First-principles data

diamond cubic Si (Fd-3m, cubic), (B_Si–Pt_Si) defect complex, charge 0, spin 1/2, about C3v symmetry, nucleus: Pt with 1 B at 2.16 Å and 3 Si at 2.38 Å, part of the defect, 2.16 Å from the atom with the most spin by DD-PBE0 on HSE06 geometries => net spin within the atom's Voronoi cell 0.132 electrons
4H-SiC, (Al_Si–v_C) defect complex, 4H polytype, charge 0, spin 1/2, on the hexagonal site of C and the quasi-cubic site of Si, about Cs symmetry, nucleus: Si with 3 C at 1.87 to 1.88 Å, with the most spin by HSE06 hybrid DFT => net spin within the atom's Voronoi cell 0.388 electrons, Ns↑ − Ns↓ in the atom's PAW sphere 0.040 electrons, integrated p spin density inside the atomic PAW sphere 0.147 electrons, atomic d spin population ρd (PAW sphere) 0.002 electrons
monoclinic HfO2 (P21/c), vacancy of O next to a vacancy of O, charge -3, spin 1/2, on the O site with 4 Hf at a mean 2.20 Å and the O site with 4 Hf at a mean 2.20 Å, about Ci symmetry, nucleus: Hf with 6 O at 2.06 to 2.28 Å, 3.36 Å from the atom with the most spin, mean of 2 alike by PBEsol on HSE06 geometries => net spin within the atom's Voronoi cell 0.062 electrons
beta-Si3N4 (P63/m), C on Si's site next to O on N's site, charge 0, spin 1/2, on the N site with 3 Si at a mean 1.73 Å, about Cs symmetry, nucleus: Si with 4 N at 1.72 to 1.77 Å, 2.79 Å from the atom with the most spin, mean of 2 alike by r2SCAN on HSE06 geometries => net spin within the atom's Voronoi cell 0.013 electrons
alpha-quartz SiO2, (F_O–F_i) defect complex, charge -1, spin 1/2, about C1 symmetry, nucleus: F with 1 Si at 1.67 Å, part of the defect, 2.8 Å from the atom with the most spin by HSE06 hybrid DFT (remark: this charge is never the stable one) => net spin within the atom's Voronoi cell 0.059 electrons, Ns↑ − Ns↓ in the atom's PAW sphere 0.002 electrons, integrated p spin density inside the atomic PAW sphere 0.027 electrons